With r2SCAN molecular dynamics, we obtain for the recoil ejection of H from the surface of H-modified W(110) (28.3 H nm⁻² added to the bare surface) (2.563 eV H recoil perpendicular to and away from the surface, outermost site, 1 H–W surface bond, cell area 0.85 nm², 0 K, one run) a kinetic energy of the H along the normal (at 2.6 fs) of 1.63 eV, a kinetic energy of the H along the normal (at 6.39 fs) of 0.56 eV, a kinetic energy of the H along the normal (at 12.83 fs) of 0.22 eV, a kinetic energy of the H along the normal (at 22.17 fs) of 0.13 eV and a kinetic energy of the H along the normal (at 31.54 fs) of 0.10 eV.